First-principles data

r²SCAN+rVV10 predicts that amorphous Sb19S43Se38 (remark: a learned potential made the glass; this method failed its lab check; its conductivities tend to be low) has a κAF(600 K) of 0.143 W m⁻¹ K⁻¹.
r²SCAN+rVV10 predicts that amorphous SiO2-La2O3-ZrO2 (molar ratio 57.1:14.3:28.6) (remark: a learned potential made the glass; this method failed its lab check; its conductivities tend to be low) has a κAF(600 K) of 0.821 W m⁻¹ K⁻¹.
r²SCAN+rVV10 gives amorphous Si at 2.262 g/cm³ (remark: a learned potential made the glass; this method failed its lab check; its conductivities tend to be low) a κAF(100 K) of 0.519 W m⁻¹ K⁻¹, a κAF(150 K) of 0.689 W m⁻¹ K⁻¹, a κAF(200 K) of 0.783 W m⁻¹ K⁻¹, a κAF(250 K) of 0.838 W m⁻¹ K⁻¹, a κAF(400 K) of 0.908 W m⁻¹ K⁻¹ and a κAF(500 K) of 0.927 W m⁻¹ K⁻¹.
r²SCAN+rVV10 predicts that amorphous TiO2-La2O3 (molar ratio 68.4:31.6) (remark: a learned potential made the glass; this method failed its lab check; its conductivities tend to be low) has a κAF(600 K) of 0.966 W m⁻¹ K⁻¹.
r²SCAN+rVV10 gives amorphous Ge23Sb11Ag10Te56 (remark: a learned potential made the glass; this method failed its lab check; its conductivities tend to be low) a κAF(100 K) of 0.147 W m⁻¹ K⁻¹, a κAF(150 K) of 0.153 W m⁻¹ K⁻¹, a κAF(200 K) of 0.155 W m⁻¹ K⁻¹, a κAF(250 K) of 0.156 W m⁻¹ K⁻¹, a κAF(400 K) of 0.157 W m⁻¹ K⁻¹ and a κAF(500 K) of 0.158 W m⁻¹ K⁻¹.
r²SCAN+rVV10 predicts that amorphous Se68As24Te8 (remark: a learned potential made the glass; this method failed its lab check; its conductivities tend to be low) has a κAF(600 K) of 0.146 W m⁻¹ K⁻¹.
r²SCAN+rVV10 gives amorphous Se60Te32Ge8 (remark: a learned potential made the glass; this method failed its lab check; its conductivities tend to be low) a κAF(600 K) of 0.136 W m⁻¹ K⁻¹.
r²SCAN+rVV10 predicts that amorphous S49Se27Ge13Te11 (remark: a learned potential made the glass; this method failed its lab check; its conductivities tend to be low) has a κAF(600 K) of 0.131 W m⁻¹ K⁻¹.
r²SCAN+rVV10 predicts that amorphous Se40S23Sb21Ge16 (remark: a learned potential made the glass; this method failed its lab check; its conductivities tend to be low) has a κAF(100 K) of 0.135 W m⁻¹ K⁻¹, a κAF(150 K) of 0.145 W m⁻¹ K⁻¹, a κAF(200 K) of 0.150 W m⁻¹ K⁻¹, a κAF(250 K) of 0.152 W m⁻¹ K⁻¹, a κAF(400 K) of 0.155 W m⁻¹ K⁻¹ and a κAF(500 K) of 0.156 W m⁻¹ K⁻¹.
r²SCAN+rVV10 predicts that amorphous Hf0.55Sc0.25Al0.2O0.71N0.71 (remark: a learned potential made the glass; this method failed its lab check; its conductivities tend to be low) has a κAF(600 K) of 0.943 W m⁻¹ K⁻¹.
r²SCAN+rVV10 predicts that amorphous ZnO-GeO2-WO3-In2O3 (molar ratio 43.8:31.2:20.8:4.2) (remark: a learned potential made the glass; this method failed its lab check; its conductivities tend to be low) has a κAF(600 K) of 0.680 W m⁻¹ K⁻¹.
r²SCAN+rVV10 predicts that amorphous Ta65Al35 oxide (remark: a learned potential made the glass; this method failed its lab check; its conductivities tend to be low) has a κAF(600 K) of 0.873 W m⁻¹ K⁻¹.
r²SCAN+rVV10 predicts that amorphous N52Si48 at 2.539 g/cm³ (remark: a learned potential made the glass; this method failed its lab check; its conductivities tend to be low) has a κAF(600 K) of 1.31 W m⁻¹ K⁻¹.
r²SCAN+rVV10 predicts that amorphous ZnO-In2O3 (28.2 mol% In2O3, balance ZnO) (remark: a learned potential made the glass; this method failed its lab check; its conductivities tend to be low) has a κAF(100 K) of 0.459 W m⁻¹ K⁻¹, a κAF(150 K) of 0.591 W m⁻¹ K⁻¹, a κAF(200 K) of 0.679 W m⁻¹ K⁻¹, a κAF(250 K) of 0.738 W m⁻¹ K⁻¹, a κAF(400 K) of 0.826 W m⁻¹ K⁻¹ and a κAF(500 K) of 0.851 W m⁻¹ K⁻¹.
r²SCAN+rVV10 predicts that amorphous Si53N26H13O8 at 2.185 g/cm³ (remark: a learned potential made the glass; this method failed its lab check; its conductivities tend to be low) has a κAF(600 K) of 0.729 W m⁻¹ K⁻¹.
r²SCAN+rVV10 predicts that amorphous Ge23Se48Te29 (remark: a learned potential made the glass; this method failed its lab check; its conductivities tend to be low) has a κAF(600 K) of 0.124 W m⁻¹ K⁻¹.